First-principles data

We ran harmonic transition-state theory on rev-vdW-DF2 on the reaction Rh(Me-amd)(CO)* → Rh(Me-amd)* + CO* on Al/Rh-terminated RhAl(110) (Me-amd: N,N'-dimethylacetamidinate) (remark: this method missed its lab check on barriers) and found that its log10 of the rate constant of the forward reaction in s⁻¹ at 200 °C is 4.3, its log10 of the rate constant of the forward reaction in s⁻¹ at 300 °C is 5.8, its log10 of the rate constant of the forward reaction in s⁻¹ at 400 °C is 6.9 and its log10 of the reverse rate constant in s⁻¹ at 300 °C, per site at unit coverages is 10.6.
We ran r2SCAN+rVV10 on a rutile TiO2/GeO2 (100) superlattice (alternating 3 and 1 cation planes, zero stress) (remark: not checked against measurements) and found that its energy with respect to 0.75 rutile TiO2 + 0.25 rutile GeO2 is 11.3 meV per formula unit.
When polar o-HfO2 (Pca2_1) with a cation sublattice that is 12.5% Mo and 6.25% vacant, the vacancies compensating the Mo (relaxed lattice parameters and positions (zero stress), one Hf26Mo4O64 SQS, no configurational averaging) is calculated with LDA (remark: not checked against measurements), the cell length a is 5.189 Å, the b is 4.956 Å and the unit-cell edge c is 5.001 Å.
When an unsupported (112) thin film of I41/amd anatase TiO2 with a thickness of 4 metal-atom layers (clean slab) is calculated with r2SCAN+rVV10 (remark: not checked against measurements; the k-mesh can miss a band edge), the depth of the bulk conduction band minimum below the mean vacuum level of the two faces is 5.62 eV.
When the 96 O atoms in amorphous InGaZnO4 (cooled at 3 K/ps) (defect-free, quenched sample 4) is calculated with r²SCAN (remark: not checked against measurements; a learned potential made the glass), the site-averaged O 1s binding energy shift ΔE_B without final-state effects for the 10 atoms with a first coordination shell of 2 Ga and 1 Zn, relative to the overall O average is -0.04 eV, the site-averaged O 1s binding energy shift ΔE_B without final-state effects for the 6 atoms with a first coordination shell of 1 Ga and 2 Zn, relative to the overall O average is -0.17 eV, the site-averaged O 1s binding energy shift ΔE_B without final-state effects for the 3 atoms with a first coordination shell of 1 Ga and 3 Zn, relative to the overall O average is 0.24 eV, the site-averaged O 1s binding energy shift ΔE_B without final-state effects for the 8 atoms with a first coordination shell of 2 In and 1 Ga, relative to the overall O average is -0.17 eV, the site-averaged O 1s binding energy shift ΔE_B without final-state effects for the 4 atoms with a first coordination shell of 2 In and 2 Ga, relative to the overall O average is 0.21 eV and the mean deviation of the initial-state 1s binding energy from the all-oxygen average for the 14 oxygen atoms bonded to 2 In, 1 Ga and 1 Zn is 0.09 eV.
When a substitutional fluorine impurity (F_O) in amorphous In-Ga-Zn-O of composition In:Ga:Zn = 1:3:6 is calculated with HISS (remark: a learned potential made the glass; not checked against measurements), the site-to-site spread (1σ) in the reaction energy of filling V_O from ½F2 (empty q = 0, filled q = +1, E_F at the CBM) is 0.39 eV and the site-to-site spread (1σ) in the reaction energy of filling V_O from ½F2 (empty q = +2, filled q = +1, E_F at the CBM) is 0.42 eV.
When the gas-phase dissociative electron attachment e⁻ + ZnMe(CH2SiMe3) → ZnMe + CH2SiMe3⁻ is calculated with PBE0-D3(BJ)//ωB97X-D3(BJ) (remark: not checked against measurements), the minimum energy thermochemically required for the reaction at 0 K is 2.36 eV.
We ran r2SCAN on HSE06 geometries on Ga on a lattice site complexed with B on a lattice site in diamond cubic Si (Fd-3m) (charge -1, spin 1/2, about C3v symmetry, nucleus: Si with 4 Si at 2.36 Å, 6.47 Å from the atom with the most spin, mean of 3 alike) (remark: probably depends on the cell's size) and found that its Voronoi spin population of the atom is 0.011 electrons.
We ran r²SCAN on an O vacancy holding one H in amorphous In-Ga-Zn oxide (In:Ga:Zn = 2:1:2) (charge 0, with H bonded to Ga at 1.59 Å, Zn at 1.76 Å, and 2.61 Å from the nearest O) (remark: a learned potential made the glass) and found that its net charge on H by Bader partitioning is -0.41 e.
When initially bare Rh(100), after adsorbing 7.0 O per nm² (1.15 nm² cell) is calculated with RPBE//r2SCAN+rVV10 (remark: r2SCAN+rVV10 missed its lab check on level shifts), the vacuum level relative to the Fermi level is 5.42 eV and the ΔWF vs. unmodified surface is 0.50 eV.
When the gas-phase addition MoO2Cl2 + SiH4 → Mo(SiH3O)(OH)Cl2 is calculated with CCSD(T)//ωB97X-D3(BJ) (remark: not checked against measurements), the ΔH of reaction at 298 K is -36.1 kJ mol⁻¹.
We ran GGA-PBEsol on Si at the Σ7 (21-30)[0001] symmetric tilt grain boundary in hcp Ru (one solute atom per 0.61 nm²) (remark: the same calculation in r2SCAN missed its lab check) and found that its ΔE_seg for the most stable segregation site, bulk Ru substitutional reference (negative = attractive) is -1.42 eV.
When a free pair of neutral copper and antimony atoms (lowest-energy state found, classical scattering from the repulsive branch, Cu incident on Sb at rest, as a function of laboratory energy) is calculated with scalar-relativistic r2SCAN (remark: not checked against measurements), the elastic stopping cross section at 152 eV is 298 eV Å², the elastic stopping cross section at 457 eV is 580 eV Å², the elastic stopping cross section at 1522 eV is 1060 eV Å² and the elastic stopping cross section at 4566 eV is 1680 eV Å².
We ran ωB97M-V//ωB97X-D3(BJ) on gaseous WO(NMe2)2⁻ (anion of: bis(dimethylamido)oxotungsten) and found that its spin multiplicity of the ground state is 2.
We ran GGA-PBEsol on a 6-atom Au cluster on hydroxylated α-Al2O3(0001), with 15.3 bridging OH per nm² (lowest form found, unreacted with the surface) (remark: the same calculation in r2SCAN+rVV10 missed its lab check; a larger cell may hold a lower, longer shape) and found that its energy released per atom when isolated adatoms aggregate into the cluster (positive if exothermic) is 1.57 eV, its adatom detachment energy (one atom, final state an isolated adatom) is 2.36 eV, its formation energy per atom with respect to bulk metal is 1.31 eV, its mean adsorption energy per atom relative to free atoms (positive = exothermic) is 2.42 eV, its E_frag (4 + 2 atoms, fragments adsorbed) is 1.18 eV and its E_frag (3 + 3 atoms, fragments adsorbed) is 2.79 eV.
We ran rev-vdW-DF2//r2SCAN+rVV10 on the etch step (*N)2SiF2 + HF(g) + NH3(g) → (*N)SiF3 + *NH + NH3(g) (HF breaking the Si-N back bond, with NH3 as the proton's relay; once the site has reacted with 1 HF; the site also has a dative bond to *NH2) on β-Si3N4(0001) with 6.0 OH and 6.0 NH per nm² (1.50 nm² cell) (remark: not checked against measurements; a lower adsorbed state, with the proton already passed, may exist; a proton is already shared or passed in the adsorbed state; the surface is metastable, as it has a lower form) and found that its co-adsorption energy of the two reactant molecules (negative if bound) is -1.73 eV.
When a free pair of neutral hydrogen and oxygen atoms (most stable electronic state found within the spin-unrestricted approach) is calculated with scalar-relativistic r2SCAN, the ⟨S^2⟩ at 0.05 Å separation is 0.75, the ⟨S^2⟩ at 0.07 Å separation is 0.75, the ⟨S^2⟩ at 0.1 Å separation is 0.75, the ⟨S^2⟩ at 0.125 Å separation is 0.75, the ⟨S^2⟩ at 0.15 Å separation is 0.75 and the ⟨S^2⟩ at 0.2 Å separation is 0.75.
We ran ωB97M-V//ωB97X-D3(BJ) on the gas-phase reaction HfCl4 + cyclo[NHSiH2NHSiH2] → Hf(NHSiH2NHSiH2Cl)Cl3 (second reactant: a molecular model of a silazane ring of two Si; surface modeled: silicon nitride) (remark: not checked against measurements; the new group bends back onto the metal, which a surface may not allow; a structure keeps a stray imaginary mode) and found that its ΔH of reaction at 298 K is -106.7 kJ mol⁻¹, its Gibbs free energy change for the reaction at 100 °C and 1 bar is -47.2 kJ mol⁻¹, its Gibbs free energy change for the reaction at 200 °C and 1 bar is -30.4 kJ mol⁻¹, its Gibbs free energy change for the reaction at 300 °C and 1 bar is -13.7 kJ mol⁻¹ and its Gibbs free energy change for the reaction at 400 °C and 1 bar is 3.0 kJ mol⁻¹.
When the electron-induced dipolar dissociation of gaseous MoOF2 into O⁻ and MoF2⁺ is calculated with PBE0-D3(BJ)//ωB97X-D3(BJ) (remark: not checked against measurements), the minimum energy thermochemically required for the reaction at 0 K is 13.97 eV.
We ran optB88-vdW//r2SCAN+rVV10 on an inhibitor layer of butylsilane (bound by SiH3(nBu) → SiC4H11* + ½ H2) on clean copper (111) surface (surface cell area 1.48 nm²) (remark: r2SCAN+rVV10 missed its lab check on layers' densities and losses) and found that its ΔE per molecule added, θ = 4 → 4.7 nm⁻² is -0.47 eV and its ΔE per molecule added, θ = 4.7 → 5.4 nm⁻² is -0.67 eV.
When the RuO + Cl channel of gas-phase RuOCl dissociation is calculated with B2GP-PLYP-D3(BJ)//ωB97X-D3(BJ) (remark: not checked against measurements; a ground state's spin is unsure), the bond dissociation energy (BDE) at 0 K is 3.59 eV.
We ran harmonic transition-state theory on RPBE//rev-vdW-DF2 on the Ir(C2H4)Cl2* fragmentation step giving IrCl2* + C2H4* on an Ir(111) slab (remark: a bond is so stretched that an adsorbate may be little more than its pieces) and found that its log10 of the reverse rate constant in s⁻¹ at 300 °C, per site at unit coverages is 5.9.
When hydrogen trapped by the aluminum vacancy in cubic intermetallic AuAl2 (Fm-3m) (H with 1 Au and 1 Al neighbors) is calculated with PBEsol on rescaled r2SCAN geometries (remark: not checked against measurements), the binding energy of interstitial hydrogen to the vacancy excluding ZPE (positive for attraction) is 0.76 eV and the energy released when the vacancy captures an interstitial H atom (positive if exothermic, with r²SCAN zero-point correction) is 0.78 eV.
We ran r2SCAN+rVV10 on substitutional S on the Te site in alpha-As2Te3 (at the 4i position with 3 As nearest neighbours at 2.82 Å on average) (remark: this charge state isn't settled) and found that its QTAIM charge of the S atom with the defect in the 0 charge state is -0.63 e and its QTAIM charge of the S atom with the defect in the -2 charge state is -0.69 e.